Computed values

* Ca2PbI6 (space group R-3m): r²SCAN+rVV10 shifted to the HSE06 gap refractive index at 589 nm (E ⊥ c) 2.25, refractive index along the c axis at 589 nm 2.22
* RbPdH2F8 (space group P-1): r²SCAN shifted to the HSE06 gap index of refraction at 19° to the a-axis for a wavelength of 589 nm 0.51, refractive index at 589 nm in a direction 42° from the b axis 0.66, refractive index at 589 nm normal to the ab plane 1.67